Task: estimate the DD-PBE0 on HSE06 geometries result for the C-C pair (C(B)–C(B)) in h-BN [P63/mmc] (at the measured lattice, charge +1, spin 1/2, about C2v symmetry, nucleus: N with 2 C at 1.39 Å and 1 B at 1.52 Å, 1.39 Å from the atom with the most spin).
Answer: ¹⁴N Fermi contact hyperfine constant -13.3 MHz, dipolar hyperfine coupling T of ¹⁴N (A∥ = A_iso + 2T) -3.39 MHz, ¹⁴N nuclear quadrupole coupling constant 2.39 MHz and Voronoi atomic spin population ρ -0.044 electrons

Q: What does RPBE//r2SCAN+rVV10 give for the reaction H(surface) + 1/2 Cl2(g) → Cl(surface) + 1/2 H2(g) on Ge(111) with one H on every top Ge atom after H→Cl exchange of 4.8 per nm² (1.25 nm² surface cell) (remark: r2SCAN+rVV10 missed its lab check on metals)?
A: The mean energy of reaction for building up this coverage from zero is -1.36 eV.

Q: What does PBEsol give for a Ti interstitial (Ti(i)) in wurtzite BeO (in the lowest-lying minimum on its diffusion path) (remark: the supercell may bias an open shell's anisotropy; not checked against measurements)?
A: The minimum principal component of the elastic dipole tensor, charge state +2, Fermi level at the valence band maximum (positive for expansion) is 22.7 eV, the intermediate principal double-force moment of the defect (elastic dipole, positive = expansive), charge +2, Fermi level at the top of the valence band is 23.1 eV and the elastic dipole tensor, max. principal value (q = +2, EF at VBM, > 0 for expansion) is 31.8 eV.

Q: What does r2SCAN on HSE06 geometries give for the Na-S pair (Na(Zn)–S(O)) in wurtzite ZnO [P63mc] (charge state 0, total spin 1/2, approximate point group C3v) (remark: this charge is never the stable one)?
A: The total net spin on sodium atoms is 0.01 electrons, the total net spin on oxygen atoms is 0.50 electrons, the total net spin on sulfur atoms is 0.39 electrons and the total net spin on zinc atoms is 0.10 electrons.

Task: estimate the harmonic transition-state theory on RPBE//rev-vdW-DF2 result for the reaction WCl6* → WCl5* + Cl* on Si-terminated tetragonal WSi2(112) precovered with 4.8 I per nm² (1.24 nm² cell) (remark: the layer rearranges into a higher form than its reference, and a lower one may exist; the saddle has no imaginary mode on a rigid slab; may be too fast, as any rise to the separated fragments isn't counted; the reactant is unbound in this method, so this means little).
Answer: log10(kf/s⁻¹) at 200 °C 5.6, log10(kf/s⁻¹) at 300 °C 6.8 and log10(kf/s⁻¹) at 400 °C 7.7

Q: What does r2SCAN+rVV10 give for the reaction O-H* + Ti(OMe)4 → O-Ti(OMe)3* + MeOH (first ligand exchange) on hydroxylated α-Al2O3(0001) slab carrying 15.3 bridging OH groups per square nanometre (1.37 nm² supercell)?
A: The energy of the slab's highest occupied state with respect to vacuum prior to reaction is -5.57 eV, the slab ε_LUMO referenced to the vacuum level (before reaction) is -0.60 eV and the change in outward dipole moment per cell from the initial surface to the transition state is -0.31 e Å.

Q: What does rev-vdW-DF2 give for the band of the C-C stretch of CH3 bonded to C (one mode per cell) at the reacting site after the step O-MoCl4* + BEt3 → O-MoEtCl3* + BEt2Cl (earlier: MoCl5 binds at O-H and loses Cl as HCl) on α-cristobalite SiO2(101) with 4.9 single silanols per nm² (1.6 nm² cell) (remark: not checked against measurements; the product may have lower forms)?
A: The IIR per cell (E ⊥ surface) is 16 km/mol.

Q: What does PBE0-D3(BJ)//ωB97X-D3(BJ) give for the product complex of the gas-phase protolysis TaH3I2 + H2 → TaH4I + HI (singlet) (remark: not checked against measurements)?
A: The enthalpy minus the summed enthalpies of the isolated reactants, all at 298 K is 125.0 kJ/mol.

Task: estimate the LAK on r2SCAN geometries result for an O atom (bonded to 2 In, 1 Ga and 1 Zn; 2.75 Å from the defect) at interstitial H (charge -1; as H on metal; nearest metals In at 1.8 Å, Zn at 2.0 Å, Ga at 2.7 Å, In at 2.8 Å and Zn at 2.9 Å) in amorphous multicomponent oxide with In, Ga and Zn cations in a mole ratio of 3:1:2 (remark: such values missed their lab check; a learned potential made the glass; usually not the lowest form at this charge; includes a lasting rearrangement of the glass; the sign means little, as η is near 1).
Answer: ¹⁷O C_Q -2.15 MHz

Q: What does r2SCAN give for the F-Y pair (F(O)–Y(La)) in hexagonal La2O3 (charge q = +1, host site O (CN 6, d(O–La) = 2.73 Å)) (remark: such values missed their lab check, which had only other elements)?
A: The La 3d core-electron binding energy shift ΔCEBE referenced to defect-free bulk (initial-state model, mean of 2 atoms at a distance of 3.1 Å from the defect centre) is 0.14 eV, the La 3d core-electron binding energy shift ΔCEBE referenced to defect-free bulk (initial-state model, mean of 2 atoms at a distance of 3.2 Å from the defect centre) is 0.17 eV, the La 3d core-electron binding energy shift ΔCEBE referenced to defect-free bulk (initial-state model, mean of 2 atoms at a distance of 4.1 Å from the defect centre) is 0.17 eV, the initial-state ΔBE(La 3d) vs. defect-free crystal (single atom at r = 4.3 Å from defect center) is 0.13 eV and the initial-state ΔBE(La 3d) vs. defect-free crystal (single atom at r = 5.1 Å from defect center) is 0.15 eV.

Task: estimate the r2SCAN+rVV10 result for the 4H-SiC(0001) surface with every top-layer Si capped by one H, after 12.2 H per nm² are exchanged for I (0.98 nm² surface cell) (remark: a rebuilt layer, which a real surface needn't reach; on the hexagonally stacked one of this polytype's two terraces).
Answer: number of broken back bonds per cell 6

Q: What does r2SCAN give for an O atom (bonded to 3 Zn; 2.98 Å from the defect) at an O vacancy with one H 2.9 Å away (charge -1; as H on metal; the missing O was bonded to 4 Zn; the metals nearest to the vacant site are Zn at 1.1 Å, Zn at 1.6 Å, Zn at 2.2 Å, Zn at 3.2 Å and Zn at 3.3 Å) in amorphous In-Ga-Zn oxide (In:Ga:Zn = 1:1:4) (remark: not checked against measurements; a learned potential made the glass; metals trap two of the electrons, and in HSE06 such forms are almost never as stable as charge +1; includes a lasting rearrangement of the glass; without the cell's charged background, about 0.2 eV higher per unit of positive charge; with the core hole its sign may differ)?
A: The ΔEB(O 1s, initial state) with respect to the pristine-film O average is -0.51 eV and the initial-state O 1s core-level binding energy shift relative to the same atom in the defect-free structure is -0.04 eV.

Task: estimate the ωB97M-V/C-PCM//B3LYP-D4 result for the aqueous cleavage of the Ti-O bond of Ti(OH)3-OTi(OH)3 (a cluster model of TiO2) by acetic acid (3 further explicit waters, etchant at 1 mol/L, a path on which the metal first binds the new group) (remark: this method missed its lab check; rough, as its top isn't a saddle; B3LYP-D4 and ωB97M-V disagree, so the saddle may be misplaced; the metal has fewer neighbors than in many solids, so may react far more easily than its film; the metal may hold too few waters; ωB97M-V's barriers on metals are below measured ones; forms with a further bridge, which can be much lower, were left out).
Answer: Gibbs free energy of activation ΔG‡ at 25 °C for the greatest climb from the reactants or any previously reached minimum (whether or not on the path) 67.3 kJ/mol and log10(k_Eyring/s⁻¹) per bond at 25 °C with 1 mol/L etchant 1.0

Task: estimate the RPBE//r2SCAN+rVV10 result for the reaction Cd* + 2 F* + 2 Si(CH3)3(OCH3)(g) → Cd vacancy + Cd(OCH3)2(g) + 2 SiF(CH3)3(g) at a top Cd atom (originally bonded to 7 F) on CdF2 (111) (1.50 nm² surface cell) (remark: r2SCAN+rVV10 missed its lab check on which materials etch).
Answer: net reaction energy per atom removed 2.07 eV

Q: What does HSEsol give for the F-Y pair (F(O)–Y(Hf)) in monoclinic HfO2 [P21/c] (lowest-energy configuration for each charge state) (remark: not checked against measurements)?
A: The relaxation volume in charge state +1 with the Fermi level at the valence band maximum is 4.9 Å³ and the relaxation volume at charge +1, Fermi level at the bottom of the conduction band is 6.7 Å³.

Q: What does optB86b-vdW on r2SCAN geometries give for Co migration by the vacancy mechanism in Ni3Si [Pm-3m] (on Ni's site, paired with a vacancy of Ni)?
A: The local magnetic moment on Co in the most stable configuration is 0 μ_B.